DFT results

## Ca2O5I [C2, No. 5]
r²SCAN results
remark: doubtful: two programs disagree under PBEsol
⟨dNN⟩: 1.999 Å
a: 10.50 Å
b-axis lattice constant: 4.557 Å
unit-cell parameter c: 6.540 Å